compound; system; theory; remark; result
GaN(0001) with Cl at three quarters of a monolayer relative to the top Ga layer; ligand transfer Cl* + Zn(C2H5)2 → C2H5* + ZnCl(C2H5), which hands C2H5 to a top Ga atom (originally bonded to 3 N and 2 Cl), simulation cell with a 1.05 nm² cross-section parallel to the surface; HSE06-D3(BJ)//r²SCAN+rVV10; "r2SCAN+rVV10 missed its lab check on barriers; the polar slab has an unscreened field"; "reaction barrier with respect to the path's starting point 0.85 eV; transition state energy with respect to the separated reactants 0.31 eV; backward barrier from the adsorbed product state 1.21 eV; overall barrier including desorption (largest rise from any state to a later one) 0.85 eV"
pristine monoclinic HfO2(001); "surface Hf atom (bonded to 6 O; 0.9 Å below the adsorbate-free surface's top heavy atom) beside intact adsorbed Ru(EtCp)2, coverage 0.95 × 10¹⁴ cm⁻²"; r²SCAN on r²SCAN+rVV10 geometries; "the surface is metastable, as it has a lower form; partly dissociated, with a bond stretched by over 18%; a bond of the surface opens; less sure, as electrons probably drifted into a level that the hole pulls down"; net Bader charge of the core-ionized hafnium atom, core-hole charge included 2.75 e
α-cristobalite SiO2(101) with 4.9 single silanols per nm²; band of the antisymmetric Si-O stretch of O bonded to two Si and Y (one mode per cell) at the reacting site before the step Y-O-H* + HfCl4 → Y-O-HfCl3* + HCl (earlier: YCp3 binds at O-H and loses Cp as CpH, then H2O replaces the grafted group's Cp with OH, releasing CpH (twice)), 1.6 nm² cell; r²SCAN+rVV10; "such values missed their lab check in r2SCAN+rVV10; one OH had gained or lost an atom beforehand, which the equation doesn't show; noisy force constants"; "harmonic vibrational frequency 1057 cm-1; harmonic wavenumber with deuterium substituted for hydrogen 1055 cm-1"
the reaction Ni(CH2CHCH2)2* → Ni(CH2CHCH2)* + CH2CHCH2* on Si-terminated NiSi2(111) precovered with 5.2 I per nm²; 1.15 nm² cell; rev-vdW-DF2; -; "transition-state Ni–C bond length for the bond being broken 2.75 Å; abs(ν_imag) at the TS, rigid slab 57 cm-1; Q_ads^TS (Bader, net) -1.08 e; ΔZPE‡ (forward) -0.04 eV"
gas-phase reaction Hf(MeCp)2(CH3)2 + SiH(NH2)3 → HfH(MeCp)(CH3)2 + Si(NH2)3(cyclo[C(CH3)CHCHCHCH]); "second reactant: a molecular model of a hydride on nitride; surface modeled: silicon nitride"; transition-state theory with Eckart tunneling on ωB97M-V//ωB97X-D3(BJ); "not checked against measurements; another of the model's groups binds in the highest saddle, which may lie too low"; "decadic logarithm of the fraction of reactive collisions in the infinite-pressure limit at 100 °C -30.9; decadic logarithm of the fraction of reactive collisions in the infinite-pressure limit at 200 °C -26.0; decadic logarithm of the fraction of reactive collisions in the infinite-pressure limit at 300 °C -22.8; decadic logarithm of the fraction of reactive collisions in the infinite-pressure limit at 400 °C -20.6"
antiferrodistortive TiSrO3; Ir substituting for Ti, charge +2, spin 3/2, about C1 symmetry, nucleus: Sr with 12 O at 2.66 to 2.83 Å, 3.37 Å from the atom with the most spin; DFT-HSE06; "some of the distortion may be the host's own; the isotropic part lacks core polarization"; "a_iso(⁸⁷Sr) -0.90 MHz; b(⁸⁷Sr) (hyperfine convention A∥ = a + 2b) -0.17 MHz"
interstitial C atom close to the interface between SiO2 and 4H-SiC(1-100); at a depth of 1.0 Å in amorphous SiO2 from interface 2, first shell of 1 C + 3 Si for defect charge +2 and 1 C + 2 Si for -2; HISS; "one site in one model; shallow levels aren't counted; includes a wider rearrangement of the stack; the defect moves or rebonds away from this site; its depth differs with its charge"; "favoured charge state with the Fermi energy at the 4H-SiC VBM 2 e; stable charge q for a Fermi energy at the 4H-SiC conduction-band edge 0.00 e"
hexagonal La2O3; C substituting for O, total magnetic moment 0 μB for q = +6 and 1 μB for q = +5, metastable configuration at q = +5; DFT-HSE06; "it has rearranged away from the named sites; one charge is never the lowest (negative U); an unsure charge correction"; "charge-state transition level (+5/+6) referenced to the VBM 3.45 eV; charge-state transition level (+5/+6) under the CBM 1.79 eV"